First-principles data

r2SCAN gives CrNi9Ge2 (P4/mmm, #123) a density of 9.14 g/cm³, an energy above competing phases of 18 meV/atom, a cohesive energy of 4.57 eV/atom and a states at Fermi level of 0.64 per eV per atom.
r2SCAN gives TbCoC (P42/mmc, #131) a density of 8.28 g/cm³, an energy above competing phases of -29 meV/atom and a states at Fermi level of 0.23 per eV per atom.